When the (11-20) surface of Ga2AlAs2Sb in P3m1 (8.2 Å film) is calculated with DFT-LDA (remark: doubtful: it includes the strain energy of another functional's geometry), the specific surface energy is 0.7 J/m². We ran GGA-PBE on ordered AlP0.5As0.5 in Cm, #8 and found that its lattice parameter a is 13.18 angstrom, its length of lattice vector b is 3.976 angstrom, its length of lattice vector c is 6.885 angstrom, its ρ is 2.989 g/cc, its average nearest-neighbor distance ⟨dNN⟩ is 2.411 angstrom and its β (conventional cell) is 100.0 °.